Calculated properties

Within r2SCAN, PbSnAlNaO₆ in R3 is found to have a V/N of 11.7 Å3/atom.